* (101) V<sub>3</sub>Ni<sub>2</sub> surface (#139), 9.9 Å film: r2SCAN meta-GGA average distance from each atom to its closest neighbor 2.439 Å, film thickness (nucleus to nucleus) 9.309 Å, shortest interatomic distance d<sub>min</sub> 2.330 Å